| Compound | Symmetry | System | Method | Result |
|---|---|---|---|---|
| N$_3$W$_4$ | I4/mmm | 4 GPa | GGA-PBEsol | density of states within about 0.2 eV of the Fermi energy 0.678 states/eV per atom |
| ordered Na$_{0.5}$Li$_{0.5}$BO$_2$ | I$\bar{4}$ | -1.2% axial strain in the [110] direction | GGA-PBE | cell parameter along the c axis 19.55 Å; density 2.965 g/cc; mean distance to the closest neighbouring atom 1.653 Å; minimum distance from Li to its nearest neighbors 2.067 Å; maximum distance from Li to its first-shell neighbors 2.148 Å; average lateral strain 0.406 % |